crystal & space group & system & method & result \\
\hline
Ga$_{2}$AlN$_{3}$ & R3 & biaxial ε$_{∥}$ = +1.2%, (0001) plane & PET-OMat-S (machine-learned potential) & energy relative to the unstrained cell 4.288 meV/atom; mean in-plane stress, positive in tension 4.873 GPa \\
Pd$_{3}$AgAuIn & P3m1 & - & DFT (PBEsol) & density 12.68 g/cm³; mean distance to the nearest neighbour 2.736 Å; lattice constant a 4.500 Å; lattice constant c 5.518 Å; mean distance from the Au site to its 14 nearest neighbours 2.937 Å \\